Simulation summary

[r²SCAN] Ho6OsAu2 (P-62m): density = 11.65 g/cm³, energy above competing phases = 18 meV/atom, states at Fermi level = 1.03 per eV per atom
[PBE] LiBe2(BO3)F2 (P1): formation energy = -2.8 eV/atom
[PBE] Ru7B3 (P63mc): density = 10.66 g/cm³, energy above competing phases = 63 meV/atom, cohesive energy = 6.74 eV/atom, states at Fermi level = 0.88 per eV per atom [experimental value: density 10.789 g/cm³ (X-ray)]
[r²SCAN+U] KMnSi2O6 (C2/c, #15): formation energy = -2.7 eV/atom
[PBE] Y3ZrIn4 (Im-3m, #229): density = 6.63 g/cm³, cohesive energy = 3.89 eV/atom, states at Fermi level = 0.78 per eV per atom
[PBEsol against the same mixture] Ba3Ge7S17 (P1), compare: mixture: energy in PBEsol above the mixture of its competing phases = 34 meV per atom
[PBE] Ti2Co3AlSn (R3m): density = 6.89 g/cm³, energy above competing phases = -11 meV/atom, cohesive energy = 5.13 eV/atom
[r²SCAN] La3Mn4O12 (I4/mmm, #139): magnetic moment = 0.0 μB/atom
[r²SCAN] MoCoSi (Cmcm, #63): density = 8.45 g/cm³, energy above competing phases = -66 meV/atom, cohesive energy = 5.43 eV/atom, states at Fermi level = 0.62 per eV per atom
[PBE] ZrVW8 (P4/n, #85): volume = 16 Å³/atom
[DD-r²SCANH with spin-orbit coupling] Ba3Au2O6 (Pmmm): excess of the least direct gap over the band gap by DD-r2SCANH = 0.32 eV
[PBE] Cs2HfTe3 (Cmcm): magnetic moment = 0.0 μB/atom
[PBEsol, Reuss's bound at 300 K] orthorhombic TiNiSi (Pnma): Reuss bulk modulus at 300 K by PBEsol = 179.9 GPa
[r²SCAN+U] CeU2O7 (Imm2, #44): calculated least direct gap = 0.60 eV
[r²SCAN+rVV10] LuCuSe2 (P3m1, #156): formation energy = -1.4 eV/atom
[r²SCAN] Ba3In2P4 (Pnnm, #58): volume = 31 Å³/atom